Simulation summary

compound  symmetry  case  method  remark  average electron effective mass [m₀]
Ba₂SrTi₃O₉  Cmmm  at a pressure of 16 GPa  PBE  -  0.55
GaAlB₂N₄  Amm2  -1% [100] uniaxial strain  LDA  -  0.48
CdZnTe2  R3m  -1% biaxial strain in the (0001) plane  GLLB-SC  -  0.08
Cd₃ZnS₂Se₂  Pm  biaxially strained by +2.4% in the (001) plane  PBEsol  -  0.08
LiC  Immm  -0.75% biaxial strain in the (100) plane  PBEsol  -  0.56
LiAgCl₂  R-3m  -  PBE+D3  -  0.38
GeSc₂Se₂Te₂  I-4m2  biaxially strained by -2.4% in the (001) plane  r2SCAN  -  0.45
CsCl-type CsBr  -  -  LDA  -  0.30
CsRbSnBr₂Cl₄  I-4m2  +4.5% [100]/[001] shear strain  PBE  doubtful: the differences between the cells may be largely numerical noise or rounding  0.55
ordered Ge₀.₂₅Si₀.₇₅O₂  P-4  -  PBE  -  0.60
zinc-blende AlP  F-43m  biaxially strained by +1.6% in the (111) plane  WC  -  0.33
beta-quartz GeO₂  -  -  r2SCAN  -  0.39
ordered W₀.₅Mo₀.₅O₃  Pm  biaxially strained by +3.6% in the (001) plane  optB88-vdW  doubtful  1.33
Zn2InGa3O8  R-3m  on the lattice of Zn2InAl3O8  SCAN  -  0.26
SiGe  R-3m  +1.5% biaxial strain in the (0001) plane, other dimensions held  PW91  doubtful: the gap is so narrow that the bands may be inverted  0.03
Pb₇Bi₄Se₁₃  C2/m  +0.5% [100] uniaxial strain  PBEsol  -  0.14
In₂Ga₂AlN₅  C222₁  +0.5% [010] uniaxial strain  PBE  -  0.10
ordered Ga₁.₅Al₀.₅O₃  Cm  biaxially strained by +1% in the (100) plane  PBE  -  0.26
La₂PbTiO₆  R-3  biaxially strained by +2.4% in the (0001) plane  PBE  -  2.57
BaAg₂O₂  I4₁/amd  biaxially strained by -0.5% in the (110) plane  PW91  doubtful: the differences between the cells may be largely numerical noise or rounding  0.78
GeSi₂N₄  P2₁/m  +1% [001] uniaxial strain  PBE  -  0.42
Mo₄S₂SeTe₅  Pm  -  PBE  doubtful  0.60
2H-WSe₂  -  -  GFN1-xTB (tight binding)  -  0.56
La₂YAlO₆  P3m1  -  WC  -  0.60